LiTe2Yb (space group R-3m) / DFT-PBEsol / D_calc 6.763 g/cm3 / mean distance to the closest neighbouring atom 2.982 Å / a 4.222 Å / cell parameter along the c axis 20.77 Å / average nearest-neighbor distance at the 6-coordinate Te site 2.989 Å
InNb3Ru4 (space group R-3m), ε_biax = -1.5% in the (0001) plane / MACE-MPA-0 (machine-learned potential) / strain energy per atom 7.430 meV atom⁻¹ / mean in-plane stress (negative in compression) -4.980 GPa
BrH4Sb (space group P4/nmm) / HSE06+D3 / calculated band gap 4.40 eV
PbCO3 (lead carbonate) (space group Pmmn), under 8 GPa / DFT (LDA) / effective mass of electrons 1.23 mₑ
Al6CoNi2Pt3 (space group Pm) / hybrid DFT (HSE06) / D(E) averaged from about 0.4 eV below to about 0.4 eV above EF 0.287 states/eV per atom
AlAs3B3N (space group P3m1) / SCAN / calculated band gap 0.00 eV
Sc3Cu4 (space group I4/mmm), +1.6% biaxial strain in the (001) plane / DFT (r2SCAN) / strain perpendicular to the (001) plane -1.776 %
Al6AsN2P3 (space group P3m1), ε_biax = +1% in the (0001) plane / DFT (r2SCAN) / a 3.673 Å / cell parameter along the c axis 17.89 Å / D_calc 2.842 g/cm3 / mean distance to the closest neighbouring atom 2.141 Å / shortest Al–neighbor distance in the first coordination shell 1.878 Å / maximum distance from Al to its first-shell neighbors 2.443 Å